Calculated properties

Q: What does DFT-r2SCAN give for a phosphorus-on-zirconium substitution (P_Zr) in orthorhombic PbZrO3?
A: The Bader charge of the P atom in charge state +1 is 3.88 e and the Bader charge of the P atom in charge state -1 is 2.49 e.

Task: estimate the r2SCAN+rVV10 result for a phosphorus-on-antimony substitution (P_Sb) in rhombohedral Sb2Te3.
Answer: Bader charge of the P atom in charge state 0 -0.03 e